DFT results

Task: estimate the HSE06 result for N on O's site in amorphous In-Ga-Zn oxide (In:Ga:Zn = 1:3:2) (at an O site originally bonded to Ga at 1.87 Å, Ga at 1.87 Å, Ga at 1.88 Å, Fermi level at the conduction band minimum, against ½N2 and ½O2) (remark: a learned potential made the glass; not checked against measurements, and a related check on crystals missed; a single hole may be bound too weakly; one site in one model).
Answer: formation energy (charge 0) 4.51 eV

Task: estimate the optB88-vdW//rev-vdW-DF2 result for Ni/Si-terminated NiSi(111) with adsorbed CHCHCH (remark: the same calculation in rev-vdW-DF2 missed its lab check).
Answer: formation energy (against CH4(g) and H2(g)) 2.39 eV

Q: What does HISS give for F on O's site in amorphous In-Ga-Zn oxide (In:Ga:Zn = 2:1:2) (mean over sites, Fermi level at the conduction band minimum, against ½F2 and ½O2) (remark: a learned potential made the glass; not checked against measurements; some sites trap no further electrons)?
A: The formation energy (charge +1) is -0.63 eV.

Q: What does optB88-vdW//rev-vdW-DF2 give for atomic C adsorbed on Ru/Si-terminated CsCl-type RuSi(110) (remark: the same calculation in rev-vdW-DF2 missed its lab check)?
A: The formation energy (against CH4(g) and H2(g)) is 2.19 eV.

Q: What does RPBE//rev-vdW-DF2 give for CH2CHCHCH2O(ads) on Rh(211) (remark: the same calculation in rev-vdW-DF2 missed its lab check)?
A: The formation energy (against CH4(g), H2O(g) and H2(g)) is 4.58 eV.

Task: estimate the optB88-vdW//rev-vdW-DF2 result for Ru(CH3C(O)CC(CH3)O)(acac)(CO)2 adsorbed on Al-terminated RuAl(100) (acac: acetylacetonate) (remark: the same calculation in rev-vdW-DF2 missed its lab check; a bond is so stretched that an adsorbate may be little more than its pieces).
Answer: formation energy (against Ru(s), CH4(g), H2O(g) and H2(g)) 8.88 eV

Task: estimate the rev-vdW-DF2 result for COH surface species on a CoSi2(111) slab with silicon termination (remark: this method missed its lab check).
Answer: formation energy (against CH4(g), H2O(g) and H2(g)) 2.23 eV

Task: estimate the rev-vdW-DF2 result for TaCp(CO) adsorbed on Si-terminated TaSi2(10-12) (remark: this method missed its lab check; the surface itself rearranges).
Answer: formation energy (against Ta(s), CH4(g), H2O(g) and H2(g)) 5.01 eV

Task: estimate the HISS result for amorphous InGaZnO4 after uptake of one water molecule (molecular, or dissociative to give two OH) (mean over sites beside voids, Fermi level at the conduction band minimum, against water vapour) (remark: a learned potential made the glass; not checked against measurements, and a related check on crystals missed; without dispersion).
Answer: formation energy (charge 0, as two hydroxyls) -0.98 eV and formation energy (charge 0, as a whole molecule) -0.58 eV

Task: estimate the RPBE//rev-vdW-DF2 result for atomic O adsorbed on Al/Ni-terminated NiAl(110) precovered with 8.5 CO per nm² (0.94 nm² cell) (remark: the same calculation in rev-vdW-DF2 missed its lab check on clean surfaces; the surface itself rearranges).
Answer: formation energy (against H2O(g) and H2(g)) -0.36 eV and change in adsorption energy from the clean surface (positive if weaker) -0.01 eV

Q: What does optB88-vdW//rev-vdW-DF2 give for Sc(CH3NC(CH3)NCH2)Cp2 adsorbed on Sc/Si-terminated ScSi(010) (axes c < a < b) (remark: the same calculation in rev-vdW-DF2 missed its lab check; the program warned about an electronic state)?
A: The formation energy (against Sc(s), CH4(g), NH3(g) and H2(g)) is 9.90 eV.

Task: estimate the optB88-vdW//rev-vdW-DF2 result for CCHC(C)CH(C)O(ads) on Ru(10-11) (remark: the same calculation in rev-vdW-DF2 missed its lab check).
Answer: formation energy (against CH4(g), H2O(g) and H2(g)) 6.44 eV

Task: estimate the rev-vdW-DF2 result for CH2NC(CH3)NC(ads) on Ir(111) (remark: this method missed its lab check).
Answer: formation energy (against CH4(g), NH3(g) and H2(g)) 3.95 eV

Task: estimate the optB88-vdW//rev-vdW-DF2 result for SiI adsorbed on Cu(111) (remark: the same calculation in rev-vdW-DF2 missed its lab check).
Answer: formation energy (against SiH4(g), HI(g) and H2(g)) -1.05 eV

Q: What does optB88-vdW//rev-vdW-DF2 give for BH2(ads) on O-precovered Mo(110) with an O areal density of 10.7 × 10^14 cm⁻² (1.12 nm² cell) (remark: the same calculation in rev-vdW-DF2 missed its lab check on clean surfaces; the layer rearranges into a higher form than its reference, and a lower one may exist; the layer has a lower arrangement that the search missed)?
A: The formation energy (against BH3(g) and H2(g)) is -1.71 eV and the change in adsorption energy from the clean surface (positive if weaker) is 0.60 eV.

Q: What does rev-vdW-DF2 give for SiHI2 adsorbed on Si-terminated Mo3Si(110) (remark: this method missed its lab check; some starts fell apart, so it may be short-lived)?
A: The formation energy (against HI(g), SiH4(g) and H2(g)) is -3.33 eV.